formula & system & functional & remark & result \\
\hline
(CH₃)₂NNH₂* dissociation into N(CH₃)₂* and NH₂* on Rh(111) with 3.0 preadsorbed CH₂CHCH₂ per nm² & 1.01 nm² cell & harmonic transition-state theory on RPBE//rev-vdW-DF2 & any barrier to entering the layer is left out; may be too fast, as any rise to the separated fragments isn't counted & log10 of the reactive sticking coefficient at 300 °C, neglecting site blocking by the layer -16.9 \\
the reaction HCOOH* → HCO* + OH* on Ir(111) precovered with 1.2 (EtCp) per nm² & 1.61 nm² cell & harmonic transition-state theory on rev-vdW-DF2 & this method missed its lab check on clean surfaces' barriers; any barrier to entering the layer is left out & log10 of the reactive sticking coefficient at 300 °C, neglecting site blocking by the layer -1.8 \\
AlCl₃* → AlCl₂* + Cl* on Al/Ni-terminated NiAl(110) with 3.0 EtCp/nm² preadsorbed & 1.64 nm² cell & harmonic transition-state theory on r2SCAN+rVV10//rev-vdW-DF2 & the same calculation in rev-vdW-DF2 missed its lab check on clean surfaces' barriers; any barrier to entering the layer is left out; may be too fast, as any rise to the separated fragments isn't counted & log10 of the reactive sticking coefficient at 300 °C, neglecting site blocking by the layer 0.0 \\
elementary reaction TiF$_4$* → TiF$_3$* + F* on the Si-terminated (111) surface of C54-phase TiSi$_2$ at a preadsorbed H coverage of 17.6 nm⁻² & slab cell with a surface area of 1.36 nm² & harmonic transition-state theory on r2SCAN+rVV10//rev-vdW-DF2 & the same calculation in rev-vdW-DF2 missed its lab check on clean surfaces' barriers; the layer has a lower arrangement that the search missed; the surface itself rearranges; the layer rearranges into a higher form than its reference, and a lower one may exist; the search may have missed a lower arrangement of the layer; may include a further rebuilding of the surface; may be too fast, as any rise to the separated fragments isn't counted & log10 of the reactive sticking coefficient at 300 °C, neglecting site blocking by the layer -9.1 \\
Si$_2$H$_6$* → SiH$_3$SiH$_2$* + H* on Mo(321) precovered with 10.8 F/nm² & slab cell with a surface area of 1.11 nm² & harmonic transition-state theory on r2SCAN+rVV10//rev-vdW-DF2 & the same calculation in rev-vdW-DF2 missed its lab check on clean surfaces' barriers; the saddle is mainly another motion than the bond's breaking & log10 of the reactive sticking coefficient at 300 °C, neglecting site blocking by the layer 0.0 \\
cleavage of WCl$_6$* into WCl$_5$* + Cl* on a tetragonal WSi$_2$(112) slab terminated by Si and pre-covered by 3.2 N(CH$_3$)$_2$ per nm² & slab cell with a surface area of 1.24 nm² & harmonic transition-state theory on RPBE//rev-vdW-DF2 & any barrier to entering the layer is left out; may be too fast, as any rise to the separated fragments isn't counted & log10 of the reactive sticking coefficient at 300 °C, neglecting site blocking by the layer -2.4 \\
NbCl$_5$* dissociation into NbCl$_4$* and Cl* on Si-terminated NbSi$_2$(10$\bar{1}$2) with 5.2 preadsorbed I atoms per nm² & slab cell with a surface area of 1.53 nm² & harmonic transition-state theory on rev-vdW-DF2 & this method missed its lab check on clean surfaces' barriers; any barrier to entering the layer is left out; only an estimate, as no saddle converged; may be too fast, as any rise to the separated fragments isn't counted & log10 of the reactive sticking coefficient at 300 °C, neglecting site blocking by the layer -0.6 \\
the reaction AlH3(N(CH3)3)* → AlH2(N(CH3)3)* + H* on Al/Co-terminated CoAl(110) precovered with 6.6 Cl per nm² & 0.91 nm² cell & harmonic transition-state theory on r2SCAN+rVV10//rev-vdW-DF2 & the same calculation in rev-vdW-DF2 missed its lab check on clean surfaces' barriers; the energy of spin polarization is rev-vdW-DF2's; the layer rearranges into a higher form than its reference, and a lower one may exist; the slab's lower magnetic state isn't used; may be too fast, as any rise to the separated fragments isn't counted & log10 of the reactive sticking coefficient at 300 °C, neglecting site blocking by the layer 0.0 \\
elementary step HCOOH* → HCO* + OH* over Ru(10$\bar{1}$5) in the presence of 5.9 preadsorbed C$_2$H$_5$ species per nm² & slab cell with a surface area of 1.35 nm² & harmonic transition-state theory on RPBE//rev-vdW-DF2 & the layer has a lower arrangement that the search missed; the barrier may be too high, as the path starts above the reactants' lowest state; the layer rearranges into a higher form than its reference, and a lower one may exist; the search may have missed a lower arrangement of the layer; any barrier to entering the layer is left out & log10 of the reactive sticking coefficient at 300 °C, neglecting site blocking by the layer -20.6 \\
cleavage of MoOCl$_4$* into MoOCl$_3$* + Cl* on a tetragonal MoSi$_2$(112) slab terminated by Si and pre-covered by 6.5 CH$_3$ per nm² & slab cell with a surface area of 1.24 nm² & harmonic transition-state theory on r2SCAN+rVV10//rev-vdW-DF2 & the same calculation in rev-vdW-DF2 missed its lab check on clean surfaces' barriers; the layer has a lower arrangement that the search missed; the barrier may be too high, as the path starts above the reactants' lowest state; the surface itself rearranges; the layer rearranges into a higher form than its reference, and a lower one may exist; may include a further rebuilding of the surface; any barrier to entering the layer is left out; may be too fast, as any rise to the separated fragments isn't counted & log10 of the reactive sticking coefficient at 300 °C, neglecting site blocking by the layer 0.0 \\
AlI$_3$* dissociation into AlI$_2$* and I* on Al-terminated Al$_3$Ti(110) with 10.0 preadsorbed Cl atoms per nm² & slab cell with a surface area of 1.4 nm² & harmonic transition-state theory on r2SCAN+rVV10//rev-vdW-DF2 & the same calculation in rev-vdW-DF2 missed its lab check on clean surfaces' barriers; the layer has a lower arrangement that the search missed; the surface itself rearranges; may include the slab's own magnetism; may include a further rebuilding of the surface; may be too fast, as any rise to the separated fragments isn't counted & log10 of the reactive sticking coefficient at 300 °C, neglecting site blocking by the layer -9.3 \\
reaction Cu(P(CH3)3)(acac)* → Cu(CH3C(O)CHC(CH2)O)(P(CH3)3)* + H* on Al-terminated θ-CuAl2(001) precovered with 16.4 H per nm² & 1.83 nm² cell, acac: acetylacetonate & harmonic transition-state theory on rev-vdW-DF2 & this method missed its lab check on clean surfaces' barriers; the surface itself rearranges; the layer rearranges into a higher form than its reference, and a lower one may exist; may include a further rebuilding of the surface; a lower path, on which other bonds change too, may exist; may be too fast, as any rise to the separated fragments isn't counted & log10 of the reactive sticking coefficient at 300 °C, neglecting site blocking by the layer -6.5 \\
Ta(CH$_3$)$_3$Cl$_2$* dissociation into Ta(CH$_3$)$_3$Cl* and Cl* on Al-terminated Al$_3$Ta(110) with 17.9 preadsorbed Ta atoms per nm² & slab cell with a surface area of 1.4 nm² & harmonic transition-state theory on RPBE//rev-vdW-DF2 & may be too fast, as any rise to the separated fragments isn't counted & log10 of the reactive sticking probability at 300 °C 0.0 \\